Computed values

Compound; Case; Functional; Remark; Shortest bond length Hf-O [Å]; Longest bond length Hf-O [Å]
clean monoclinic HfO2(001) surface; "surface Hf atom (bonded to 6 O; 0.9 Å below the adsorbate-free surface's top heavy atom) beside intact adsorbed hexafluorobutadiene, coverage 0.95 per nm²"; r2SCAN+rVV10; "the surface is metastable, as it has a lower form; at best metastable, as a reacted form is lower; a bond of the surface opens"; 2.01; 2.25